{"formula": "IrFeTi₂", "sg": "P4/mmm, No. 123", "case": "Fe_Ti× defect, 32-atom cell, from the pure elements", "xc": "DFT-PBEsol", "formation energy E_f [eV]": 1.16}
{"formula": "W₄Hf₅", "sg": "I4/mmm, No. 139", "xc": "DFT-PBEsol", "formation energy per atom [eV atom⁻¹]": 0.07}
{"formula": "CoRh₂Ru", "sg": "P4/mmm, No. 123", "xc": "MACE-MPA-0 (machine-learned potential)", "remark": "without LO-TO splitting", "ω_max(Γ) [1/cm]": 227}
{"formula": "Ni2GaS3", "sg": "Cc", "case": "neutral S vacancy (site 3 of 3), 36-atom cell, from the pure elements", "xc": "WC", "remark": "doubtful: it includes the strain energy of another functional's geometry", "formation energy E_f [eV]": 3.07}
{"formula": "GaHfSc₂", "sg": "P4/mmm, No. 123", "xc": "PET-MAD-S 1.6 (machine-learned potential)", "modulus of rigidity (Hill average) [GPa]": 40.42, "aggregate Young's modulus Y (VRH) [GPa]": 102.9, "elastic modulus C11 [GPa]": 119.9, "elastic modulus C12 [GPa]": 44.71, "elastic modulus C13 [GPa]": 64.03, "elastic modulus C33 [GPa]": 95.52}
{"formula": "Zn₂HgTe₃", "sg": "Imm2, No. 44", "case": "(010) face, 19.7 Å film", "xc": "DFT (LDA)", "remark": "doubtful: it includes the strain energy of another functional's geometry", "surface energy σ [J/m^2]": 0.41}
{"formula": "Zr2AgAl", "sg": "I4/mmm", "xc": "EAM (force field)", "elastic modulus C44 [GPa]": 39.11, "Poisson's ratio from the Hill-averaged bulk and shear moduli": 0.401, "vL (polycrystal) [km s⁻¹]": 4.473, "polycrystalline transverse sound velocity [km s⁻¹]": 1.820, "Debye temperature from elastic constants [K]": 223.9}
{"formula": "TaMo", "case": "(001) film, about 11 Å thick ({110} on the underlying cubic axes), with Ti for the outermost Ta", "xc": "DFT (r2SCAN)", "electron work function [eV]": 4.56}